Computed values

DFT (PBEsol) predicts that the Ag-Cu compound AgCu₄ (C2/m) has a cell volume per atom of 12.5 Å3/atom.
LAK gives ZnSn₅O₆ (zinc tin oxide) (Cm) (remark: doubtful: it includes the strain energy of another functional's geometry) an E_f of -1.44 eV atom⁻¹.
DFT (PBE) predicts that tetragonal perovskite MnCaO₃ has a cell volume per atom of 10.5 Å3/atom.
DFT-LDA gives MoNbS₂Se₂ (P3m1) a density of states N(E) averaged over approximately E_F ± 0.2 eV of 0.462 states/eV per atom.